DFT results

According to PBEsol, FeCoAl₂ in P4/mmm has a G of 121 GPa and an E of 299 GPa.

At the HSEsol level, Ba₂OTe in P4/nmm shows a magnetic moment of 0.00 Bohr magnetons per atom.

According to phonons alone in PBEsol, at 300 K, RhPt₃Bi₈ in P2/m has an electron mean free path λ (300 K) of 11.5 nm.

At the r²SCAN level, Cd₂MoO₄(SeO₃) in P2₁ shows a formation energy from the elements of -1.55 eV/atom.

At the r2SCAN+U level, CuMgP₂O₇ in P1̄ shows a theoretical bandgap of 2.48 eV.

At the r²SCAN level, LiSc4O5 in I4/m shows a bulk modulus B of 176 GPa.

At the r2SCAN+rVV10 level, SrCe(PO₄)₂ in C2/m shows a formation energy from the elements of -3.05 eV/atom.

According to Boltzmann equation in r2SCAN+rVV10, with Hg's mass set to 112.4, Mg₂HgSe₃ in Cc (temperature: 300, mass of: Hg, mass: 112.4) has a Tr(κph)/3 at T = 300 K from the phonon Boltzmann equation at the r2SCAN level, with one atomic species assigned a different mass of 1.62 W/m·K, a lattice thermal conductivity along the most conductive direction at 300 K (BTE, r2SCAN, atomic mass of one element changed) of 1.82 W/m·K, a κ_lat along the lowest-conductivity axis (T = 300 K, BTE, r²SCAN, mass of one atomic species changed) of 1.47 W/m·K, a ratio of maximum to minimum directional lattice thermal conductivity at 300 K from the Boltzmann transport equation with r2SCAN and an altered atomic mass for one element of 1.24, an isotopically pure average lattice thermal conductivity at 300 K (r2SCAN, BTE, one element's mass changed) of 1.64 W/m·K and an average phonon linewidth-to-frequency ratio at 300 K from the r2SCAN Boltzmann transport equation with the mass of one element modified of 2.54 %.

According to r²SCAN, the SrMnAsF (113) surface in P4/nmm (remark: may be polar) has a surface energy γ of 0.97 J/m².

At the r²SCAN level, TiV2Mn in Immm shows a theoretical bandgap of 0.00 eV.

At the r2SCAN+rVV10 level, Ni6SbTe2 in I4mm shows a formation energy from the elements of -0.15 eV/atom.

According to r²SCAN, HfZr2Co9 in R-3m has a magnetic moment of 0.92 Bohr magnetons per atom.

According to AMSET without the carriers' screening of phonons (r2SCAN's bands fitted to HSE06's, with spin-orbit coupling), ordered Mg₀.₇₅Hg₀.₂₅Se in P4̄3m has a Fröhlich scattering fraction for holes in the impurity-free crystal at 600 K of 94 %, a p-type power factor anisotropy at 600 K (AMSET, best-axis peak over worst-axis value at the same doping) of 1.0, a (S²σ)_max for hole doping along the highest-PF axis (AMSET, T = 600 K) of 6.4 μW/(cm K²), an AMSET-predicted p-type electrical conductivity at a carrier density of 10¹⁹ cm⁻³ and T = 600 K of 6 S/cm and a μh (p = 10¹⁹ cm⁻³, 600 K, AMSET) of 4 cm²/(V s).

At the Boltzmann equation in the hybrid HSE06, with Ag's mass set to 63.5 level, AgZn₂GaSe₄ in I4̄2m (temperature: 300, grain: 20, mass of: Ag, mass: 63.5) shows an average lattice thermal conductivity at 300 K from the Boltzmann transport equation (HSE06, mass of one element changed) of 4.76 W/m·K, a largest eigenvalue of the κl tensor at 300 K (Peierls–Boltzmann equation, HSE06, mass of one species rescaled) of 4.80 W/m·K, a lowest directional κL at 300 K from the HSE06 phonon Boltzmann transport equation with one element's mass modified of 4.70 W/m·K, a HSE06 BTE anisotropy factor of κ_lat (max/min over directions) at T = 300 K with the mass of one atomic species changed of 1.02, an average isotopically pure lattice thermal conductivity at 300 K (BTE, HSE06, atomic mass of one element changed) of 4.83 W/m·K and an average fractional linewidth Γ/ω at T = 300 K from the HSE06 phonon BTE with a fictitious mass for one atomic species of 1.70 %.

According to r²SCAN, tristrontium aluminate in C2/c (temperature: 300) has a r2SCAN-BTE phonon thermal conductivity at 300 K, maximised over all directions of 2.97 W/m·K, an isotope-pure κph at T = 300 K, averaged over directions (BTE, r2SCAN) of 2.15 W/m·K, a proportion of heat-carrying phonon scattering due to four-phonon interactions in an r2SCAN BTE calculation at 300 K of 12.3 %, a phonon mean free path at 50% cumulative lattice thermal conductivity at 300 K (BTE, r2SCAN) of 10.2 nm, a lattice thermal conductivity along the a axis at 300 K from the Boltzmann transport equation with r2SCAN of 2.38 W/m·K and a lattice thermal conductivity along the b axis at 300 K (BTE, r2SCAN) of 1.60 W/m·K.

At the r²SCAN level, the MnAl₂Si (202̄1) surface in P6₃/mmc shows a surface energy γ of 1.54 J/m².